First-principles data

[ωB97X-D3(BJ)] gaseous WCl3Br2⁺, singlet, cation of: dibromotrichlorotungsten: Cl-W-Cl bond angle (min.) = 89 °, max. bond angle Cl-W-Cl = 177 °